Computed values

compound, functional, remark, result
the gas-phase reaction TiCp2Me2 + NH3 → TiCp2Me(NH2) + CH4, ωB97M-V//PBE0-D3(BJ), not checked against measurements; the barrier from the reactants' complex may be much higher, "single-step enthalpy barrier at 298 K from separated reactants 140.3 kJ mol⁻¹; apparent Gibbs free energy barrier of the single step at 298 K and 1 bar, relative to infinitely separated reactants 188 kJ mol⁻¹; apparent Gibbs free energy barrier of the single step at 500 K and 1 bar, relative to infinitely separated reactants 221 kJ mol⁻¹; apparent Gibbs free energy barrier of the single step at 700 K and 1 bar, relative to infinitely separated reactants 253 kJ mol⁻¹"
gas-phase addition of H2 to OsO4 to form OsO2(OH)2, PBE0-D3(BJ)//ωB97X-D3(BJ), not checked against measurements, singlet TS enthalpy relative to isolated reactants (T = 298 K) 88.0 kJ mol⁻¹
gas-phase reaction Al(EtCp)Cl2 → AlHCl2 + cyclo[C(CHCH3)CHCHCHCH], optB88-vdW//PBE0-D3(BJ), "the same calculation in ωB97M-V missed its lab check on main-group barriers; the saddle lies below the separated products; a bond opens before this saddle, over an unknown barrier", enthalpy barrier at 298 K for one step 146.4 kJ mol⁻¹
gas-phase reaction SiMe(OMe)3 + NH3 → SiMe(NH2)(OMe)2 + MeOH, ωB97M-V//PBE0-D3(BJ), not checked against measurements; the barrier from the reactants' complex may be much higher, "single-step enthalpy barrier at 298 K from separated reactants 121.9 kJ mol⁻¹; apparent Gibbs free energy barrier of the single step at 298 K and 1 bar, relative to infinitely separated reactants 174 kJ mol⁻¹; apparent Gibbs free energy barrier of the single step at 500 K and 1 bar, relative to infinitely separated reactants 207 kJ mol⁻¹; apparent Gibbs free energy barrier of the single step at 700 K and 1 bar, relative to infinitely separated reactants 239 kJ mol⁻¹"
gas-phase reaction Mg(OMe)2 + NH3 → Mg(NH2)(OMe) + MeOH, r2SCAN-D4//PBE0-D3(BJ), not checked against measurements; the saddle lies below the separated products; the reactants first form a complex; the barrier from the reactants' complex may be much higher, single-step enthalpy barrier at 298 K from separated reactants -41.7 kJ mol⁻¹
gas-phase reaction of WF6 with (CH3)3CNH2 to form W((CH3)3CNH)F5 by proton transfer and HF elimination, r2SCAN-D4//ωB97X-D3(BJ), the same calculation in ωB97M-V missed its lab check on activation energies, singlet TS enthalpy relative to isolated reactants (T = 298 K) 83.3 kJ mol⁻¹
homogeneous gas-phase silylation step YCl3 + SiH4 → Y(SiH3)Cl2 + HCl, r2SCAN-D4//ωB97X-D3(BJ), not checked against measurements; the saddle lies below the separated products, singlet TS enthalpy relative to isolated reactants (T = 298 K) 149.0 kJ mol⁻¹
gas-phase reaction HfBr4 + H2S → HfBr3(SH) + HBr, PBE0-D3(BJ), not checked against measurements; the saddle lies below the separated products; the barrier from the reactants' complex may be much higher, "single-step enthalpy barrier at 298 K from separated reactants 54.7 kJ mol⁻¹; single-step activation entropy from isolated reactants at T = 298 K, p = 1 bar -131 J/(mol K)"